Simulation summary

According to HSE06 hybrid DFT, a Ti interstitial (Ti_i) in zinc-blende ZnS has a nearest-neighbour Ti–S distance, charge state +4 of 2.24 Å, a nearest-neighbour Ti–S distance, charge state +3 of 2.31 Å, a nearest-neighbour Ti–S distance, charge state +2 of 2.59 Å and a nearest-neighbour Ti–Zn distance, charge state +1 of 2.58 Å.
According to r²SCAN+rVV10, Ti on the Ge site (TiGe) in ordered GeSe0.25S0.75 (P-1) (an ordered alloy, on the 2i site with 3 S neighbours at a mean 2.44 Å) has a nearest-neighbour Ti–S distance, charge state -2 of 2.47 Å and a displacement of Ti from the lattice site in charge state -2 of 0.77 Å.